Calculations on an O atom (bonded to 2 Ga and 1 Zn; 3.52 Å from the defect) at an O vacancy (charge +2; the missing O was bonded to 1 In, 1 Ga and 1 Zn; nearest metals Zn at 1.9 Å, In at 2.2 Å, Ga at 2.5 Å, Ga at 3.2 Å and Ga at 3.3 Å) in amorphous InGaZnO4 with a low mass density of 4.75 g cm⁻³ with r2SCAN (remark: not checked against measurements; a learned potential made the glass; without the cell's charged background, about 0.2 eV higher per unit of positive charge; with the core hole its sign may differ) yield an initial-state O 1s core-level shift (CLS) from the mean O binding energy in the defect-free film of 0.11 eV and an O 1s binding energy shift in the initial-state approximation, relative to the same atom without the defect of 0.61 eV.